## α-cristobalite SiO2(101) with 4.9 single silanols per nm², etch step (*CH2)SiF(CH3)2 + HF(g) → *CH3 + SiF2(CH3)2(g) (HF breaking the last Si-C back bond), 1.63 nm² cell
r²SCAN+rVV10 results
C–H distance of the newly created bond at the product geometry: 1.09 Å

## H-covered 4H-SiC(000-1) with one adatom bound to each topmost C, etch step (*Si)3CH + H(g) → (*Si)2CH2 + *Si• (H• breaking the C-Si back bond, from the C side), A_cell = 0.98 nm²
r²SCAN+rVV10 results
remark: on the hexagonally stacked one of this polytype's two terraces
C–H distance of the newly created bond at the product geometry: 1.09 Å